Compound  Space group  Case  Theory  Remark  Work function φ [eV]
GaAlBAs3(010)  Imm2, orthorhombic  t_film = 11.3 Å  LDA  doubtful  4.84
MoRuAl4(100)  Cmmm, orthorhombic  t_film = 9.0 Å  PBEsol  -  4.42
VW3Cr4  P4/mmm  (110) surface, 8.4 Å film  HSEsol  -  5.02
Mo2GaC MAX phase(10-10)  -  t_film = 10.5 Å  r2SCAN  -  4.07
AuCoS2(11-20)  P6_3/mmc, hexagonal  t_film = 5.0 Å  PBEsol  -  5.27
Ta4CoSi(100)  I422, tetragonal  t_film = 12.2 Å  HSE06  -  3.43
Sc3Pd7(100)  C2/m, monoclinic  t_film = 14.1 Å  WC  -  3.37
V3SiC  Cmcm  (110) surface, 11.5 Å film  LDA  -  4.02
TiNb2Ru6Al3(001)  Immm, orthorhombic  t_film = 6.5 Å  r2SCAN  -  4.56
L12 TiAl3(111)  Pm-3m, cubic  t_film = 9.1 Å  r2SCAN  -  4.41
ScAuAg  -  (110) slab, thickness ~7 Å, Pd replacing the outermost Ag atoms  AM05  -  3.50
Mg5Ga4Al4(100)  I4/m, tetragonal  t_film = 7.7 Å  r2SCAN  -  3.82
YRhPdZn(110)  F-43m, cubic  t_film = 4.5 Å  HSE06  doubtful  3.30
VMo2CrN4(11-20)  P-6m2, hexagonal  t_film = 5.5 Å  LDA  -  4.61
TiCo2Al2  I4mm  (110) surface, 11.9 Å film  r2SCAN+rVV10  -  4.59
PdAu(100)  Pmma, orthorhombic  t_film = 11.7 Å  optB88-vdW  -  5.66
PdCu3Ga3(0001)  P6_3/m, hexagonal  t_film = 8.3 Å  PBEsol  -  4.68
Rh6Al2B(111)  Fm-3m, cubic  t_film = 18.0 Å  r2SCAN  -  4.88
YCu4As2  P42/mnm  (100) surface, 11.0 Å film  r2SCAN  -  4.63
Pd5Se  C2/m  (100) surface, 15.4 Å film  HSE06  -  5.22
Ag2Cu(101)  P4/nmm, tetragonal  t_film = 8.2 Å  rMS-RPBEl  -  4.13
CoB(110)  I4_1/amd, tetragonal  t_film = 5.2 Å  LDA  -  5.55
AgSn2Sb(11-20)  R-3m, rhombohedral  t_film = 8.4 Å  r2SCAN  -  4.30
La2RhSn4(110)  Amm2, orthorhombic  t_film = 8.1 Å  r2SCAN+rVV10  -  3.63